First-principles data

Within DFT (r2SCAN), a Zn atom (bonded to 4 O; to 5 O without the defect; 2.58 Å from the defect) at interstitial H (charge -1; as a hydroxyl; nearest metals Zn at 2.6 Å, Ga at 2.7 Å, In at 2.7 Å, Zn at 2.8 Å and Ga at 2.8 Å) in amorphous InGaZnO₄ (remark: such values missed their lab check; a learned potential made the glass; metals trap two of the electrons, and in HSE06 such forms are almost never as stable as charge +1) is found to have a ⁶⁷Zn NQCC (C_Q) of 22.8 MHz and an electric-field-gradient (EFG) asymmetry η of 0.32.